Calculated properties

According to HSE06-D3(BJ) on r2SCAN+rVV10 geometries, an isolated bromine atom on freestanding graphene with a one-ring, six-atom nanopore whose 6 rim carbons are replaced by nitrogen (remark: r2SCAN+rVV10 missed the one such barrier measured; partly strain, at r2SCAN+rVV10's lattice constant) has an activation energy for crossing the sheet from the site where it lands of 0.81 eV, an ETS for permeation (relative to the free atom) of 0.38 eV, a saddle-point energy for passage through the sheet, referenced to ½ Br₂ of 1.53 eV and a relative energy of the penetration transition state, pristine-sheet adatom reference of 0.96 eV. At the r2SCAN+rVV10 level, one Cd atom on free-standing monolayer GaS with one S vacancy in the upper face (remark: not checked against measurements) shows a penetration barrier from above, relative to the landing site of 2.01 eV and a crossing barrier from the lower face to the upper face, with the landed adatom as initial state of 1.85 eV. According to r2SCAN+rVV10, one Y atom on free-standing monolayer 1T-HfSe2 with two Se vacancies, one in each face and as close as they can be (remark: not checked against measurements; may not be converged; the empty opening is metastable) has a permeation barrier across the sheet, referenced to the landing site of 1.33 eV and a penetration barrier through the sheet from the most stable site of 1.37 eV. At the HSE06-D3(BJ) on r2SCAN+rVV10 geometries level, one Si atom on free-standing graphene with a four-atom hole (one C and its three neighbours) (remark: r2SCAN+rVV10 missed the one such barrier measured; bonds of the sheet break open; only between two bound sites, not for getting free; leaving the opening costs more; partly strain, at r2SCAN+rVV10's lattice constant) shows an activation energy for crossing the sheet from the site where it lands of 0.74 eV. According to RPBE on r2SCAN+rVV10 geometries, Sr single atom on defective free-standing 1H-MoSe₂ monolayer with a seven-atom vacancy (1 Mo + its 6 Se neighbours) (remark: not checked against measurements; the empty opening is metastable; leaving the opening costs more) has a permeation barrier across the sheet, referenced to the landing site of 0.51 eV. According to HSE06-D3(BJ) on r2SCAN+rVV10 geometries, one P atom on free-standing monolayer h-BN with a four-atom hole (one N and its three neighbours) whose 6 rim atoms are replaced by O (remark: r2SCAN+rVV10 missed the one such barrier measured; the atom probably desorbs more easily than it passes; assumes that the spin changes freely; partly strain, at r2SCAN+rVV10's lattice constant) has an activation energy for crossing the sheet from the site where it lands of 1.98 eV. At the rev-vdW-DF2 on r2SCAN+rVV10 geometries level, single Pb atom on freestanding 1T-HfSe₂ monolayer with one Se vacancy in the top Se layer (remark: not checked against measurements; may not be converged; assumes that the spin changes freely) shows a penetration barrier from above, relative to the landing site of 3.60 eV and a crossing barrier from the lower face to the upper face, with the landed adatom as initial state of 2.46 eV. At the HSE06+rVV10 on r2SCAN+rVV10 geometries level, single Sc adatom on a free-standing pristine InSe monolayer (remark: not checked against measurements) shows a permeation barrier across the sheet, referenced to the landing site of 0.89 eV.